First-principles data

Formula & Case & Functional & Remark & Result \\
\hline
bare wurtzite ZnO(10-10) & Si atom (in Cl2Si; bonded to 2 Cl, and to 2 O of the surface) of the adsorbed product of the step SiCl3* → SiCl2* + Cl* (earlier: Si2Cl6 dissociates at its bond to SiCl3; SiCl3 = trichlorosilyl), coverage 0.75 per nm² & r2SCAN ΔSCF on r2SCAN+rVV10 geometries & its lab check passed, but had no case like this; the product may have lower forms & E_B(Si 2p3/2) (adsorbate-free surface E_vac = 0, calibrated to one experimental line) 108.05 eV \\
cubic boron nitride & Ir_B defect & r2SCAN with HSE06 band edges & a charge may not be stable & lowest charge state that is stable -2 e \\
monoclinic hafnium(IV) oxide & nearest-neighbor Mg_Hf–Li_i pair, charge 0, spin 1/2, about C1 symmetry, nucleus: O with 1 Li at 2.01 Å, 2 Hf at 2.03 to 2.13 Å and 1 Mg at 2.07 Å, 2.68 Å from the atom with the most spin & HSE & this charge is never the stable one & isotropic ¹⁷O HFCC -7.72 MHz; anisotropic ¹⁷O hyperfine coupling constant b (A∥ = a + 2b) -6.34 MHz; Voronoi spin population of the atom 0.036 electrons; PAW-sphere s spin population of the atom 0.001 electrons; p-orbital spin population in the atom's PAW sphere 0.032 electrons \\
the reaction AlH3* → AlH2* + H* on Al-terminated D023-ZrAl3(110) & - & rev-vdW-DF2 & this method missed its lab check & activation energy from the adsorbed reactant 0.35 eV; E_TS relative to the gas-phase reactant -1.84 eV \\